4H-aluminum nitride (space group P6₃mc), V_N, Wyckoff position 2a (0, 0, 0.31) by r²SCAN with HSE06 band edges => unpaired electron count at charge +3 0.00, unpaired electron count at charge +2 1, unpaired electron count at charge +1 0.00, unpaired electron count at charge 0 1, unpaired electron count at charge -1 0.00
ZnSnSbAs (space group Cc), Mn_Sn by r²SCAN+rVV10 with HSE06 band edges (remark: further charges may be stable) => unpaired electron count at charge -1 4, unpaired electron count at charge -2 5
Ga2Al2As2O9 (space group Pbam), Ge on As's site by r²SCAN with HSE06 band edges => unpaired electron count at charge +1 0.00, unpaired electron count at charge 0 1, unpaired electron count at charge -1 0.00
orthorhombic lanthanum scandate, La_Sc by r²SCAN with HSE06 band edges => unpaired electron count at charge +1 1, unpaired electron count at charge 0 0.00